Simulation summary

When Ag (Fm-3m) is measured, the shear modulus is 27 GPa (approximate), the Young's modulus is 76 GPa (fcc, annealed), the C11 is 120 GPa (fcc, single crystal, 298 K) and the C12 is 93 GPa (cubic, single crystal, 298 K, adiabatic).
Task: estimate the DFT-PBEsol result for Ag in Fm-3m.
Answer: mean density of states in a window of roughly ±0.2 eV centred on E_F 0.263 states/eV per atom, Fermi-surface average of v_F 14.16 10⁵ m/s, shear modulus (VRH average) 35.14 GPa, E_VRH 96.01 GPa, C11 144.3 GPa and C12 106.9 GPa